First-principles data

At the PBEsol on r²SCAN+rVV10 geometries level, Sc_Al–V_N complex at the 180° (11-20) domain wall in wurtzite AlN (IDB in the armchair configuration, complex in the +1 charge state occupying (0.333, 0.667, 0) and (0.333, 0.667, -0.5) of the nonpolar parent structure, one every 107 Å² of wall) (remark: not checked against measurements; uncorrected for its images' field, which can attract the wall) shows a defect–domain-wall binding energy (positive = attractive) of 0.199 eV and an energy difference between the two domains (absolute value) of 0.181 eV.
According to HSE06 on r²SCAN+rVV10 geometries, Pca2₁ ZrO2 with 6.25% Fe on cation sites, compensated by vacancies on 1.56% of O sites (fully relaxed, one Zr30Fe2O63 SQS, uniform shift-across (SA) switching path through Pbcm, O passing through the cation planes) has a calculated band gap Eg (at the transition state) of 3.80 eV.